DFT results

compound & case & method & remark & activation barrier in the forward direction [eV] & ΔE$_{rxn}$ [eV] \\
\hline
an O vacancy near the interface of monoclinic HfO2(001) on amorphous SiO2 & 6.0 Å into the amorphous SiO2 from interface 1, total charge 0, reaction: Si-Si + HCl → Si-Cl + H-Si & HSE06 & one path at one site in one model; the reactants have a lower arrangement; not checked against measurements & 1.35 & -0.60 \\